{"compound": "monoclinic FeRuBi2O6", "space_group": "C2/m, #12", "system": "under 3 GPa pressure", "method": "LAK", "net moment [μB per atom]": 0.6}
{"compound": "FeCoB2", "space_group": "I-4m2", "system": "-1.5% biaxial strain in the (001) plane", "method": "LDA", "net moment [μB per atom]": 0.4}
{"compound": "hexagonal VMoS4", "space_group": "P-6m2, #187", "system": "-3.6% biaxial strain in (0001), no Poisson relaxation", "method": "PBE+D3(BJ)", "net moment [μB per atom]": 0.1}
{"compound": "MnSn", "space_group": "P213", "method": "rev-vdW-DF2", "net moment [μB per atom]": 1.1}
{"compound": "L21 Pd2MnSb", "experiment": "saturation moment per atom 1.1 μB (L2_1 Heusler)", "method": "LDA", "net moment [μB per atom]": 1.0}
{"compound": "rhombohedral Ni2CoFe", "space_group": "R3m, #160", "method": "PBEsol", "net moment [μB per atom]": 1.4}
{"compound": "cubic tetrairon nitride", "space_group": "Pm-3m, #221", "system": "uniaxially strained by +1% along [001]", "experiment": "unstrained Fe4N (Pm-3m): saturation moment per atom 1.8 μB", "method": "revPBE", "net moment [μB per atom]": 1.8}
{"compound": "trigonal Fe2Ag3Na11O9", "space_group": "P3, #143", "method": "PBE+U", "net moment [μB per atom]": 0.4}
{"compound": "monoclinic FeSr2Sb2O8", "space_group": "C2/m, #12", "method": "PBE+U", "net moment [μB per atom]": 0.0}
{"compound": "trigonal ZnCoO2", "space_group": "P3m1, #156", "method": "LDA+U", "remark": "not the ground state", "net moment [μB per atom]": 0.8}
{"compound": "trigonal TaCrHfN3", "space_group": "P3m1, #156", "method": "LDA", "net moment [μB per atom]": 0.3}
{"compound": "tetragonal Ni3Pt3Fe2", "space_group": "P4mm, #99", "system": "uniaxially strained by -2% along [001]", "method": "PBE", "net moment [μB per atom]": 1.1}
{"compound": "tetragonal Pd6FeMn", "space_group": "P4/mmm, #123", "method": "PBE", "net moment [μB per atom]": 1.1}
{"compound": "hexagonal rubidium nickel tribromide", "space_group": "P63/mmc, #194", "method": "PBEsol+U", "net moment [μB per atom]": 0.4}
{"compound": "orthorhombic Ni3Pd2RuFe2", "space_group": "Pmm2, #25", "system": "-1.5% (010) biaxial strain", "method": "PW91", "net moment [μB per atom]": 1.2}
{"compound": "tetragonal Cu2Ni2N", "space_group": "P4/mmm, #123", "method": "r2SCAN+rVV10", "net moment [μB per atom]": 0.1}
{"compound": "gamma-nickel", "experiment": "saturation moment per atom 0.616 μB (near 0 K)", "method": "RPBE", "net moment [μB per atom]": 0.7}
{"compound": "rhombohedral CuNi2Co", "space_group": "R3m, #160", "system": "uniaxially strained by +2.4% along [11-20]", "method": "PBEsol", "net moment [μB per atom]": 0.7}
{"compound": "Sr2ZrVO6", "space_group": "P4/mmm", "method": "r2SCAN", "net moment [μB per atom]": 0.1}
{"compound": "hexagonal Sn3NiLu2", "space_group": "P63/mmc, #194", "method": "PBE", "net moment [μB per atom]": 0.0}
{"compound": "tetragonal CuNiRh", "space_group": "I4mm, #107", "method": "PBE", "net moment [μB per atom]": 0.4}
{"compound": "tetragonal AlCoPtRu2", "space_group": "I4mm, #107", "method": "PBEsol", "remark": "doubtful", "net moment [μB per atom]": 0.4}
{"compound": "Co4Ni3Cu", "space_group": "Pmmm", "system": "at 2 GPa", "method": "PBE", "net moment [μB per atom]": 1.1}
{"compound": "rhombohedral yttrium nickelate", "space_group": "R-3c, #167", "method": "PBEsol", "net moment [μB per atom]": 0.1}
{"compound": "tetragonal NiCo2Nb", "space_group": "P4/mmm, #123", "system": "lattice parameters set to NbCo2Al values", "method": "PBE", "net moment [μB per atom]": 0.8}
{"compound": "MnBi2Se4", "space_group": "C2/m", "system": "-1% biaxial strain in the (001) plane", "method": "PBEsol", "net moment [μB per atom]": 0.7}
{"compound": "tetragonal NiAl", "space_group": "P4/mmm, #123", "system": "lattice parameters set to AlCu values", "method": "PBEsol", "net moment [μB per atom]": 0.0}
{"compound": "rhombohedral Ni3HgCs4F12", "space_group": "R-3m, #166", "method": "PBE", "net moment [μB per atom]": 0.3}
{"compound": "tetragonal Al2CuMn", "space_group": "P4/mmm, #123", "method": "LDA", "net moment [μB per atom]": 0.5}
{"compound": "spinel iron chromium sulfide", "experiment": "saturation moment per atom 0.214 μB (spinel)", "method": "PBE", "net moment [μB per atom]": 0.3}
{"compound": "Ge2VSbTe5", "space_group": "P3m1", "method": "LDA", "net moment [μB per atom]": 0.2}
{"compound": "tetragonal AlCr2O4", "space_group": "I41/amd, #141", "method": "HSEsol", "net moment [μB per atom]": 0.0}